Simulation summary

Ba2LuWO6 [C2/m] by AM05 => mean atomic volume 14.3 Å³/atom
ZnHg3S4 [P-43m, cubic] by Stillinger-Weber (force field) => mean atomic volume 23.8 Å³/atom